| crystal | symmetry | method | mean electron mass [electron masses] |
|---|---|---|---|
| Ga<sub>2</sub>SSe<sub>2</sub> | #9 | r²SCAN | 0.21 |